tetragonal Ti5Ru3 [P4/mmm, no. 123]
functional: PBEsol
formation energy: -0.59 eV atom⁻¹

V5RhPt4 [P4/mmm], (110) surface, 7.6 Å film
functional: PBEsol
specific surface energy: 3.03 J/m²

triclinic BaI4 [P-1, no. 2]
functional: PBEsol
volume: 44.9 A^3/atom

hexagonal RhZn2Ga [P63/mmc, no. 194]
functional: r2SCAN
average DOS within approximately ±0.2 eV of the Fermi level: 0.436 states/eV per atom

tetragonal LaScIn [P4/nmm, no. 129], (100) surface plane, 9.4 Å slab
functional: PBEsol+SOC
work function Φ: 2.96 eV

stillwellite-type BaBAsO5, neutral B_i defect, 24-atom supercell
functional: DSH
calculated E_LUMO − E_HOMO: 4.143 eV
cell spin magnetic moment: 1 μ_B
maximum atom-resolved spin moment: 0.311 μ_B

trigonal MnFe2Ni [P3m1, no. 156], (11-20) surface plane, 4.9 Å slab
functional: r2SCAN
magnetic moment: 2.68 Bohr magnetons per atom

tetragonal SrRhGe2Si [I4mm, no. 107], neutral V_Ge defect, 25-atom supercell
functional: HISS
average DOS within approximately ±0.4 eV of the Fermi level: 0.334 states/eV per atom

Ge4SSe3 [Pm], Cl substituting for S (site 1 of 2), 1 in 4
functional: r2SCAN+rVV10
a: 9.047 Å
b: 3.747 Å
lattice constant c: 11.78 Å
average bond length at the dopant site (3 nearest neighbors): 2.806 Å
lattice volume change on a per-atom basis: -0.315 %

trigonal Y2SSeH2 [P-3m1, no. 164], (11-20) surface plane, 7.5 Å slab
functional: HSE06
VBM depth below vacuum: 5.69 eV

ReAl12 [Im-3]
functional: PBEsol
average DOS within approximately ±0.4 eV of the Fermi level: 0.247 states/eV per atom

cubic ZrPdNiSn [F-43m, no. 216]
functional: BLYP
average DOS within approximately ±0.4 eV of the Fermi level: 0.513 states/eV per atom

Ti2VPt [Ama2]
functional: r2SCAN+rVV10
formation energy: -0.64 eV atom⁻¹

monoclinic Hf3VO8 [C2/m, no. 12], neutral H_i defect, 36-atom supercell
functional: r2SCAN+rVV10
calculated largest spacing between adjacent energy levels near the Fermi level: 1.059 eV
calculated E_LUMO − E_HOMO: 0.000 eV

orthorhombic Y2AgSe [Cmcm, no. 63]
functional: HSE06
remark: doubtful: it includes the strain energy of another functional's geometry
formation energy: -1.17 eV atom⁻¹

orthorhombic Mg2Y3Au2AgIn [Amm2, no. 38]
functional: PET-OMat-S (machine-learned potential)
remark: doubtful: it relaxed to a cell whose proportions differ from the given one's by over 8%
minimum optical phonon frequency ω_min at the Γ point (imaginary modes negative): 66.18 cm⁻¹